Computed values

Compound & Symmetry & Case & Theory & Result \\
\hline
GeZrSi2O8 & I-4m2 & same cell size and shape as NbZrSi2O8 & GGA-PBEsol & mean nearest-neighbor separation 1.724 angstrom; average nearest-neighbor distance at the 8-coordinate Ge site 2.141 angstrom \\
vanadium ruthenium cobalt silicide (V2RuCoSi2) & Pmn21 & +3.6% shear deformation between [010] and [001] & GGA-PBE & mean nearest-neighbor separation 2.381 angstrom; distance from vanadium to the closest atom in its first coordination shell 2.523 angstrom; longest V–neighbour distance in the first coordination sphere 2.922 angstrom \\
alpha-WO3 & P4/nmm & +1.5% (001) biaxial strain, out-of-plane dimension fixed & GGA-PBEsol & mean nearest-neighbor separation 1.853 angstrom; distance from oxygen to the closest atom in its first coordination shell 1.780 angstrom; longest O–neighbour distance in the first coordination sphere 1.925 angstrom \\
L10 NiFe & - & -4.5% (001) biaxial strain, out-of-plane dimension fixed & GGA-PBEsol & mean nearest-neighbor separation 2.355 angstrom; distance from nickel to the closest atom in its first coordination shell 2.355 angstrom; longest Ni–neighbour distance in the first coordination sphere 2.428 angstrom \\
W3S4Se2 & - & two-dimensional (2D) nanosheet, ε_biax = +1.2% in plane & r²SCAN & mean nearest-neighbor separation 2.444 angstrom; out-of-plane distance between the outermost atoms 3.260 angstrom; distance from tungsten to the closest atom in its first coordination shell 2.406 angstrom; longest W–neighbour distance in the first coordination sphere 2.543 angstrom \\
Se & Pm-3m & +3.6% (001) biaxial strain, out-of-plane dimension fixed & GGA-PBEsol & mean nearest-neighbor separation 2.786 angstrom; distance from selenium to the closest atom in its first coordination shell 2.786 angstrom; longest Se–neighbour distance in the first coordination sphere 2.886 angstrom \\
rhenium cobalt phosphide (ReCoP) & Pnma & +1.12% shear deformation between [010] and [100] & GGA-PBE & mean nearest-neighbor separation 2.221 angstrom; distance from phosphorus to the closest atom in its first coordination shell 2.164 angstrom; longest P–neighbour distance in the first coordination sphere 2.672 angstrom \\
Mo5RuAl2 & P-4m2 & +1.6% biaxial strain in the (110) plane, other dimensions held & GGA-PBEsol & mean nearest-neighbor separation 2.536 angstrom; distance from aluminum to the closest atom in its first coordination shell 2.740 angstrom; longest Al–neighbour distance in the first coordination sphere 2.799 angstrom \\
AlGaAsP & Pmm2 & +2.4% biaxial strain in the (010) plane, other dimensions held & r²SCAN & mean nearest-neighbor separation 2.435 angstrom; distance from arsenic to the closest atom in its first coordination shell 2.468 angstrom; longest As–neighbour distance in the first coordination sphere 2.488 angstrom \\
RuCu3 intermetallic & C2/m & same cell size and shape as CoCu3 & GGA-PBEsol & mean nearest-neighbor separation 2.456 angstrom; average nearest-neighbor distance at the 12-coordinate Ru site 2.510 angstrom \\
CsBaBr3 & Pnma & on the lattice of CsPbBr3 & r²SCAN & mean nearest-neighbor separation 3.220 angstrom; average nearest-neighbor distance at the 6-coordinate Ba site 3.176 angstrom \\
monoclinic ZrO2 & P21/c & +1.2% shear deformation between [010] and [001] & GGA-PBE & mean nearest-neighbor separation 2.095 angstrom; distance from zirconium to the closest atom in its first coordination shell 2.058 angstrom; longest Zr–neighbour distance in the first coordination sphere 2.317 angstrom \\